DFT results

| Crystal | Space group | Functional | Volume [A^3/atom] |
|---|---|---|---|
| Mn₂Ni₃P₃ | I4/mmm | r²SCAN | 13 |
| Fe₃CrO₆ | Cm | r2SCAN+U | 11 |